First-principles data

formula; symmetry; theory; longitudinal speed of sound in a polycrystal [km/s]; transverse speed of sound in a polycrystal [km/s]; elastic Debye temperature [K]; experiment
cubic NaAuTe; #216; DFT (LDA); 3.355; 1.733; 201.6; -
TaNbSi; Fmmm; DFT-PBEsol; 5.890; 3.263; 430.4; -
rocksalt barium oxide; #225; DFT-PBEsol; 4.571; 2.474; 299.5; longitudinal speed of sound 4.528 km/s (rock salt, 296 K, adiabatic, Hill average of single-crystal constants, ultrasonic pulse), transverse speed of sound 2.476 km/s (rock salt, 296 K, adiabatic, Hill average of single-crystal constants, ultrasonic pulse), Debye temperature 296.4 K (rock salt, 280 K, from elastic constants, Hill average of single-crystal constants)
tetragonal MoWFe₆Si₄; #139; DFT-PBEsol; 7.289; 4.080; 608.1; -
cubic Y₃GaO; #221; MACE-MPA-0 (machine-learned potential); 4.996; 2.819; 338.7; -
Cu2CdSiSTeSe2; Cm; DFT-PBEsol; 4.353; 2.175; 258.2; -
cubic K₆OTe₂; #225; SevenNet-l3i5 (machine-learned potential); 2.981; 1.696; 172.8; -
monoclinic K₂Cu₂SeS; #12; DFT-PBEsol; 4.494; 2.612; 306.6; -
orthorhombic BaAgSn; #44; DFT-PBEsol; 3.281; 1.845; 199.8; -
monoclinic Hf₂ZrIr₆Pt₃; #12; DFT-PBEsol; 5.132; 2.955; 393.4; -
monoclinic InGa₃Al₂P₄As₂; #8; SevenNet-l3i5+D3(BJ) (machine-learned potential); 5.374; 2.905; 345.8; -
LaYBi2O4Se2; Amm2; DFT-PBEsol; 4.028; 2.108; 266.5; -